We ran G0W0@ωB97X-D3(BJ)//ωB97X-D3(BJ) on gaseous InH3(SMe2) (name: (dimethyl sulfide)trihydridoindium) and found that its binding energy of the occupied level numbered 1 from the HOMO, degenerate sets counted once is 9.8 eV.
When gaseous RuHCl2 (name: dichlorohydridoruthenium) is calculated with G0W0@ωB97X-D3(BJ)//ωB97X-D3(BJ) (remark: not checked against measurements), the binding energy of the occupied level numbered 1 from the HOMO, degenerate sets counted once is 10.2 eV, the binding energy of the occupied level numbered 2 from the HOMO, degenerate sets counted once is 10.5 eV, the binding energy of the occupied level numbered 3 from the HOMO, degenerate sets counted once is 11.0 eV, the binding energy of the occupied level numbered 4 from the HOMO, degenerate sets counted once is 11.6 eV, the binding energy of the occupied level numbered 5 from the HOMO, degenerate sets counted once is 11.7 eV and the binding energy of the occupied level numbered 6 from the HOMO, degenerate sets counted once is 12.3 eV.